Calculated properties

r2SCAN meta-GGA gives SnSiGe<sub>4</sub>N<sub>8</sub> (space group #6) a highest zone-center phonon frequency of the computed cell of 958.5 cm⁻¹ and a mixing energy relative to SnSi<sub>5</sub>N<sub>8</sub> and SnGe<sub>5</sub>N<sub>8</sub> in the Pm structure of 20.30 meV/atom.